1. carbon-doped oxide (SiCOH) with one CH3 for every three Si (amorphous Si30C10O55H30 model), one N2 molecule, closest guest–host pair N···H at 2.48 Å, in one cell's bottleneck centred 1.79 Å from the nearest atom of the glass without the guest: r2SCAN+rVV10 (remark: not checked against measurements; the glass is a bond-switching model; what the saddle joins is unconfirmed; the top is approximate, as no saddle converged) Ea for permeation (highest transition state on the easiest route through the glass vs. the free gas) 0.03 eV, energy barrier for diffusion along the easiest path through the glass (highest point minus lowest-energy site) 0.25 eV, zero-point vibrational energy correction to the permeation barrier height 0.02 eV
2. amorphous Si2N2O, one Kr atom, at one cell's bottleneck, in a ring of 6 Si, 2 N and 4 O atoms, centred 1.98 Å from the nearest atom of the undisturbed glass, closest contact Kr to N 2.44 Å: rev-vdW-DF2 on r2SCAN+rVV10 geometries (remark: not checked against measurements; a learned potential made the glass) Ea for permeation (highest transition state on the easiest route through the glass vs. the free gas) 4.92 eV, energy barrier for diffusion along the easiest path through the glass (highest point minus lowest-energy site) 5.19 eV
3. amorphous SiOCN with 11% H (modelled as Si40O40N18C10H14), one H2 molecule, at one cell's bottleneck, in a ring of 8 Si, 2 C, 1 N and 5 O atoms, centred 2.1 Å from the nearest atom of the undisturbed glass, closest contact H to O 2.16 Å: r2SCAN+rVV10 (remark: not checked against measurements; the glass is a bond-switching model) Ea for permeation (highest transition state on the easiest route through the glass vs. the free gas) 0.34 eV, energy barrier for diffusion along the easiest path through the glass (highest point minus lowest-energy site) 0.48 eV, zero-point vibrational energy correction to the permeation barrier height 0.10 eV
4. SiO2 glass of ordinary density modelled by the bond-switching method, one H2O molecule, at one supercell's bottleneck, ringed by 7 Si and 7 O atoms and centred 2.33 Å from the nearest atom of the empty host, with a closest H–O contact of 1.80 Å: r2SCAN+rVV10 (remark: not checked against measurements; the glass is a bond-switching model) Ea for permeation (highest transition state on the easiest route through the glass vs. the free gas) 0.25 eV, energy barrier for diffusion along the easiest path through the glass (highest point minus lowest-energy site) 0.86 eV, zero-point vibrational energy correction to the permeation barrier height 0.10 eV
5. non-crystalline TiO2, one H2O molecule, at one supercell's bottleneck, ringed by 5 Ti and 5 O atoms and centred 1.4 Å from the nearest atom of the empty host, with a closest H–O contact of 1.41 Å: rev-vdW-DF2 on r2SCAN+rVV10 geometries (remark: not checked against measurements; a learned potential made the glass; bonds of the glass change; for the intact gas, which may also react with the glass) Ea for permeation (highest transition state on the easiest route through the glass vs. the free gas) 0.90 eV, energy barrier for diffusion along the easiest path through the glass (highest point minus lowest-energy site) 1.48 eV
6. a-Si:H with C_H = 10 at.% (simulation cell: H12Si108), one Ne atom, at the bottleneck of one cell, 8-membered Si ring, centered 1.15 Å from the nearest atom of the unperturbed glass, shortest contact Ne–H 2.02 Å: rev-vdW-DF2 on r2SCAN+rVV10 geometries (remark: not checked against measurements; a learned potential made the glass; the top is approximate, as no saddle converged) Ea for permeation (highest transition state on the easiest route through the glass vs. the free gas) 2.21 eV, energy barrier for diffusion along the easiest path through the glass (highest point minus lowest-energy site) 2.32 eV
7. Si32P4O74 supercell representing PSG with Si/P = 8, one H2O molecule, at one supercell's bottleneck, ringed by 8 Si and 8 O atoms and centred 1.46 Å from the nearest atom of the empty host, with a closest H–O contact of 1.56 Å: PBE0-D3(BJ) on r2SCAN+rVV10 geometries (remark: not checked against measurements; the glass is a bond-switching model; a lower path may be missing) Ea for permeation (highest transition state on the easiest route through the glass vs. the free gas) 0.27 eV, energy barrier for diffusion along the easiest path through the glass (highest point minus lowest-energy site) 0.83 eV
8. non-crystalline Al3O3N, one Ar atom, at the bottleneck of one simulation cell, within a ring of 6 Al, 1 N and 5 O, centered 1.33 Å from the nearest atom of the unperturbed glass, shortest contact Ar···O 2.58 Å: r2SCAN+rVV10 (remark: not checked against measurements; a learned potential made the glass; bonds of the glass change; a lower path may be missing) Ea for permeation (highest transition state on the easiest route through the glass vs. the free gas) 5.93 eV, energy barrier for diffusion along the easiest path through the glass (highest point minus lowest-energy site) 3.67 eV, zero-point vibrational energy correction to the permeation barrier height 0.03 eV
9. non-crystalline Si4O5N2, one H2 molecule, at the bottleneck of one simulation cell, within a ring of 6 Si, 3 N and 3 O, centered 2.02 Å from the nearest atom of the unperturbed glass, shortest contact H···O 2.31 Å: r2SCAN+rVV10 (remark: not checked against measurements; a learned potential made the glass) Ea for permeation (highest transition state on the easiest route through the glass vs. the free gas) 0.45 eV, energy barrier for diffusion along the easiest path through the glass (highest point minus lowest-energy site) 0.59 eV, zero-point vibrational energy correction to the permeation barrier height 0.13 eV
10. a-SiO2 with OH:Si = 1:6 (Si36O75H6 cell), one HF molecule, at one supercell's bottleneck, ringed by 9 Si and 9 O atoms and centred 2.63 Å from the nearest atom of the empty host, with a closest H–O contact of 1.72 Å: r2SCAN+rVV10 (remark: not checked against measurements; the glass is a bond-switching model; a lower path may be missing) Ea for permeation (highest transition state on the easiest route through the glass vs. the free gas) -0.30 eV, energy barrier for diffusion along the easiest path through the glass (highest point minus lowest-energy site) 0.43 eV, zero-point vibrational energy correction to the permeation barrier height 0.07 eV
11. amorphous HfO2, one Kr atom, at one cell's bottleneck, in a ring of 6 Hf and 6 O atoms, centred 0.51 Å from the nearest atom of the undisturbed glass, closest contact Kr to Hf 2.55 Å: r2SCAN on r2SCAN+rVV10 geometries (remark: not checked against measurements; a learned potential made the glass; bonds of the glass change; one of the path's saddles is unconfirmed, so the barrier may be too low; a lower path may be missing) Ea for permeation (highest transition state on the easiest route through the glass vs. the free gas) 6.86 eV, energy barrier for diffusion along the easiest path through the glass (highest point minus lowest-energy site) 3.88 eV
12. organosilicate glass (SiCOH) with two methyl groups to three Si (modelled as Si27C18O45H54), one He atom, at one cell's bottleneck, centred 1.77 Å from the nearest atom of the undisturbed glass, closest contact He to H 2.18 Å: r2SCAN on r2SCAN+rVV10 geometries (remark: not checked against measurements; the glass is a bond-switching model) Ea for permeation (highest transition state on the easiest route through the glass vs. the free gas) 0.12 eV, energy barrier for diffusion along the easiest path through the glass (highest point minus lowest-energy site) 0.12 eV